Simulation summary

Q: What does r2SCAN+rVV10 give for monoclinic TiTe$_{3}$ (titanium tritelluride) (P2$_{1}$/m)?
A: The mass per unit volume is 6.56 g/cm³, the energy relative to competing phases is 40 meV atom⁻¹, the cohesion energy is 3.69 eV atom⁻¹ and the electronic density of states at the Fermi level N(E$_{F}$) is 0.34 per eV per atom.

Q: What does GGA-PBEsol give for orthorhombic K$_{2}$LiO$_{4}$V (P2$_{1}$2$_{1}$2$_{1}$)?
A: The mass per unit volume is 2.61 g/cm³.

Task: estimate the r²SCAN result for Ti2Al3Ge (Amm2).
Answer: mass per unit volume 4.35 g/cm³, cohesion energy 4.44 eV atom⁻¹ and electronic density of states at the Fermi level N(E$_{F}$) 0.498 per eV per atom

Q: What does r²SCAN give for rhombohedral C$_{2}$Cl$_{2}$Hf$_{3}$ (R-3m)?
A: The mass per unit volume is 8.96 g/cm³, the energy relative to competing phases is -17 meV atom⁻¹, the cohesion energy is 6.79 eV atom⁻¹ and the electronic density of states at the Fermi level N(E$_{F}$) is 0.19 per eV per atom.

Task: estimate the r²SCAN result for Li3CuS8 (C2/m).
Answer: mass per unit volume 2.72 g/cm³, energy relative to competing phases 67 meV atom⁻¹, cohesion energy 3.22 eV atom⁻¹ and electronic density of states at the Fermi level N(E$_{F}$) 0.40 per eV per atom

Task: estimate the r2SCAN+rVV10 result for rhombohedral Br$_{4}$K$_{6}$O$_{2}$ (R-3c).
Answer: mass per unit volume 2.66 g/cm³, energy relative to competing phases 95 meV atom⁻¹ and cohesion energy 3.06 eV atom⁻¹

Task: estimate the r²SCAN result for trigonal Mg$_{4}$Mo$_{3}$O$_{16}$W$_{3}$ (P3m1).
Answer: mass per unit volume 6.93 g/cm³, energy relative to competing phases 17 meV atom⁻¹ and cohesion energy 6.01 eV atom⁻¹

Q: What does r²SCAN give for tetragonal AsSc$_{2}$Se (P4/mmm)?
A: The mass per unit volume is 4.96 g/cm³, the energy relative to competing phases is 17 meV atom⁻¹ and the electronic density of states at the Fermi level N(E$_{F}$) is 0.38 per eV per atom.

Q: What does r²SCAN give for Li5Ag(PO4)2 (Pm)?
A: The mass per unit volume is 3.32 g/cm³, the energy relative to competing phases is 24 meV atom⁻¹ and the cohesion energy is 4.85 eV atom⁻¹.

Task: estimate the r²SCAN result for orthorhombic S$_{2}$Sc$_{4}$Si (Cmcm).
Answer: mass per unit volume 3.35 g/cm³, energy relative to competing phases 35 meV atom⁻¹, cohesion energy 5.30 eV atom⁻¹ and electronic density of states at the Fermi level N(E$_{F}$) 0.66 per eV per atom

Task: estimate the r2SCAN+rVV10 result for Nb6SnAs (Pm-3).
Answer: mass per unit volume 8.84 g/cm³, energy relative to competing phases 50 meV atom⁻¹, cohesion energy 6.20 eV atom⁻¹ and electronic density of states at the Fermi level N(E$_{F}$) 1.03 per eV per atom

Q: What does r²SCAN give for chalcopyrite AgAlSe2 (I-42d)?
A: The mass per unit volume is 4.94 g/cm³, the energy relative to competing phases is -49 meV atom⁻¹ and the cohesion energy is 3.62 eV atom⁻¹.
In experiments on it, the density is 5.07 g/cm³ (chalcopyrite, X-ray).

Task: estimate the r2SCAN+rVV10 result for hexagonal BP (boron phosphide) (P6$_{3}$/mmc).
Answer: mass per unit volume 1.97 g/cm³, energy relative to competing phases 444 meV atom⁻¹ and cohesion energy 4.97 eV atom⁻¹
Measurements on BP (F-43m) find a cohesive energy of 229 kcal/mol (four-coordinate structure). Measurements on BP (sphalerite, F-43m) find a density of 2.9 g/cm³ (low-temperature form).

Task: estimate the r2SCAN+rVV10 result for BiNF (R3m) (no spin).
Answer: mass per unit volume 9.14 g/cm³, cohesion energy 3.20 eV atom⁻¹ and electronic density of states at the Fermi level N(E$_{F}$) 0.338 per eV per atom

Q: What does r²SCAN give for hexagonal Ag$_{4}$AuSr (P-6m2)?
A: The mass per unit volume is 9.21 g/cm³, the energy relative to competing phases is 8 meV atom⁻¹, the cohesion energy is 3.06 eV atom⁻¹ and the electronic density of states at the Fermi level N(E$_{F}$) is 0.35 per eV per atom.

Task: estimate the r²SCAN result for rhombohedral O$_{12}$V$_{7}$ (R-3).
Answer: mass per unit volume 5.00 g/cm³, energy relative to competing phases 35 meV atom⁻¹, cohesion energy 6.14 eV atom⁻¹ and electronic density of states at the Fermi level N(E$_{F}$) 0.25 per eV per atom

Task: estimate the r²SCAN result for trigonal C$_{6}$ClSr (P-3m1).
Answer: mass per unit volume 2.79 g/cm³, energy relative to competing phases 33 meV atom⁻¹, cohesion energy 6.64 eV atom⁻¹ and electronic density of states at the Fermi level N(E$_{F}$) 0.08 per eV per atom

Task: estimate the r²SCAN result for Ni4AlSi3 (R3).
Answer: mass per unit volume 6.40 g/cm³, energy relative to competing phases 39 meV atom⁻¹, cohesion energy 5.01 eV atom⁻¹ and electronic density of states at the Fermi level N(E$_{F}$) 0.24 per eV per atom

Q: What does r²SCAN give for cubic GeNb$_{6}$Pt (Pm-3)?
A: The mass per unit volume is 9.97 g/cm³, the energy relative to competing phases is 63 meV atom⁻¹, the cohesion energy is 6.39 eV atom⁻¹ and the electronic density of states at the Fermi level N(E$_{F}$) is 1.21 per eV per atom.

Q: What does r2SCAN+U give for orthorhombic NiO$_{5}$Pd$_{4}$ (Ama2)?
A: The mass per unit volume is 7.70 g/cm³ and the energy relative to competing phases is 30 meV atom⁻¹.

Q: What does r²SCAN give for orthorhombic N$_{2}$O$_{5}$Zr$_{4}$ (Fmm2)?
A: The mass per unit volume is 5.88 g/cm³, the energy relative to competing phases is 47 meV atom⁻¹ and the cohesion energy is 7.32 eV atom⁻¹.

Task: estimate the r2SCAN+rVV10 result for Ga3GeSbAs2 (Imm2).
Answer: mass per unit volume 5.44 g/cm³, energy relative to competing phases 47 meV atom⁻¹ and cohesion energy 3.42 eV atom⁻¹

Task: estimate the r2SCAN+rVV10 result for Zn2AuGaTe4 (I-42m).
Answer: mass per unit volume 6.53 g/cm³ and cohesion energy 2.88 eV atom⁻¹

Q: What does r²SCAN give for rhombohedral N$_{2}$ScTi (R-3m)?
A: The mass per unit volume is 4.87 g/cm³, the energy relative to competing phases is -1 meV atom⁻¹ and the cohesion energy is 6.64 eV atom⁻¹.

Q: What does r2SCAN+rVV10 give for tetragonal AlCuInNaTe$_{4}$ (I-4)?
A: The mass per unit volume is 4.84 g/cm³, the energy relative to competing phases is 50 meV atom⁻¹ and the cohesion energy is 3.23 eV atom⁻¹.

Q: What does r2SCAN0 give for monoclinic Na$_{6}$O$_{18}$Tb$_{8}$ (P2$_{1}$/c)?
A: The mass per unit volume is 6.44 g/cm³ and the energy relative to competing phases is 92 meV atom⁻¹.

Q: What does r²SCAN give for monoclinic Ba$_{6}$Hf$_{5}$O$_{18}$Ti (C2/m)?
A: The mass per unit volume is 7.97 g/cm³, the energy relative to competing phases is 5 meV atom⁻¹ and the cohesion energy is 6.94 eV atom⁻¹.

Q: What does r²SCAN give for rhombohedral Al$_{2}$Se$_{3}$ (aluminum selenide) (R-3c)?
A: The mass per unit volume is 4.72 g/cm³ and the cohesion energy is 3.88 eV atom⁻¹.
Measurements on Al2Se3 (phase not stated) find a cohesive energy of 3.93 eV per atom (heats of formation). Measurements on Al2Se3 (α) find a density of 3.9 g/cm³ (300 K).

Task: estimate the r²SCAN result for LiBa2Sr2CeCd4As7 (R3m).
Answer: mass per unit volume 5.63 g/cm³, energy relative to competing phases 33 meV atom⁻¹ and cohesion energy 3.24 eV atom⁻¹

Task: estimate the r²SCAN result for hexagonal C$_{2}$NbTa (P6$_{3}$/mmc).
Answer: mass per unit volume 11.09 g/cm³, energy relative to competing phases -12 meV atom⁻¹, cohesion energy 8.09 eV atom⁻¹ and electronic density of states at the Fermi level N(E$_{F}$) 0.17 per eV per atom

Q: What does r²SCAN give for AgCl (P63/mmc)?
A: The mass per unit volume is 5.53 g/cm³, the energy relative to competing phases is 7 meV atom⁻¹ and the cohesion energy is 2.72 eV atom⁻¹.
When AgCl (Fm-3m) is measured, the cohesive energy is 533.3 kJ/mol (enthalpy of atomisation at 298.15 K). When AgCl (cerargyrite, Fm-3m) is measured, the density is 5.56 g/cm³ (given as specific gravity).

Task: estimate the r²SCAN result for tetragonal Hf$_{2}$Si (dihafnium silicide) (I4/mcm).
Answer: mass per unit volume 11.50 g/cm³, energy relative to competing phases -75 meV atom⁻¹, cohesion energy 6.59 eV atom⁻¹ and electronic density of states at the Fermi level N(E$_{F}$) 0.38 per eV per atom
Measurements on Hf2Si (I4/mcm) find a density of 11.7 g/cm³ (C16, X-ray density).